S at the Σ7 (111) twist grain boundary in fcc Cu, 0.86 solute atoms per nm² by r²SCAN (remark: this method missed its lab check) => segregation energy from its most stable site in bulk Cu (negative if bound) (most stable site) -0.53 eV